DFT results

The recoil ejection of HfBr2 from the surface of monoclinic-phase HfO$_{2}$ ($\bar{1}$11), bare prior to replacing O with 2 Br (3.1 per square nanometre) (kick along the outward normal to the group HfBr2 as a whole with ligands that it shared with its neighbours, which has 4 Hf-O and 3 Br-Hf bonds to the surface and whose Hf lies 2.50 Å below the highest atom, 1.31 nm² cell at 0 K, one trajectory after a recoil of 30.62 eV, the departing fragment being the kicked atoms with any ligands that hung on them, less any that have broken away) was studied in r²SCAN molecular dynamics, where its rise of the departing fragment at a time of 114 fs equals 3.56 Å, its rise of the departing fragment at a time of 137.74 fs equals 4.01 Å, its rise of the departing fragment at a time of 168.04 fs equals 4.53 Å, its rise of the departing fragment at a time of 197.65 fs equals 5.01 Å, its rise of the departing fragment at a time of 233.07 fs equals 5.50 Å and its rise of the departing fragment at a time of 271.27 fs equals 6.00 Å.